According to r2SCAN, Hf₃Zr₃AlGe (space group #148) (in the unit cell of Hf₃Zr₃AlSn) has an electronic density of states near the Fermi level (within about 0.4 eV) of 1.092 states/eV per atom.
At the PBE level, V₅P₄Br₄ (space group #8) shows an electronic density of states near the Fermi level (within about 0.4 eV) of 0.586 states/eV per atom.
According to r2SCAN, La3TiAl2O9 (space group Cmmm) (-0.8% biaxial strain in the (001) plane) has an electronic density of states near the Fermi level (within about 0.4 eV) of 0.173 states/eV per atom, a spin polarization around the Fermi energy of 61.29 %, a max. atomic spin moment ms of 0.697 Bohr magnetons, a strain-induced change in total energy of 1.787 meV atom⁻¹ and a mean in-plane stress σ∥ (positive = tensile) of -3.125 GPa.
According to PBE, RuCoNi2Si8 (space group P2/m) (-4.5% biaxial strain in the (001) plane) has an electronic density of states near the Fermi level (within about 0.4 eV) of 0.291 states/eV per atom, a strain-induced change in total energy of 44.87 meV atom⁻¹ and a mean in-plane stress σ∥ (positive = tensile) of -10.86 GPa.
At the LDA level, Fe₂IrNi₃B₆ (space group #38) shows an electronic density of states near the Fermi level (within about 0.4 eV) of 0.491 states/eV per atom, a spin polarization around the Fermi energy of -12.13 % and a max. atomic spin moment ms of 0.965 Bohr magnetons.
At the PBE level, VMoN₂ (space group #156) (P3m1 atomic arrangement with 12% mixed pairs) shows an electronic density of states near the Fermi level (within about 0.4 eV) of 0.400 states/eV per atom.
According to vdW-DF-cx, NbSiO₄ (space group #3) has an electronic density of states near the Fermi level (within about 0.4 eV) of 0.326 states/eV per atom.
At the PBE level, Hf₃ZrTi₂N₆ (space group #6) shows an electronic density of states near the Fermi level (within about 0.4 eV) of 0.372 states/eV per atom.